Calculated properties

| Formula | Symmetry | Theory | Remark | Result |
|---|---|---|---|---|
| VMnP2S6 | C2 | DFT (PBE) | doubtful: it includes the strain energy of another functional's geometry | formation energy -0.54 eV/atom |
| Ag2VNbO6 | Fm-3m | GLLB-SC | - | computed smallest direct gap 1.537 eV |